Simulation summary

Within r2SCAN+rVV10, the band of the Si-O stretch of OH bonded to Si (mixed with the bend of OH bonded to Si; motion of the slab's own bonds; 7 modes per cell) at the reacting site before the step O-SiMe3* + WF6 → O-WF5* + SiMe3F (earlier: SiMe3(NMe2) binds at O-H and loses NMe2 as HNMe2) on α-cristobalite SiO2(101) surface with 4.9 single silanol groups per nm² (A_cell = 1.6 nm²) (remark: not checked against measurements) is found to have an out-of-plane IR intensity per cell of 580 km/mol.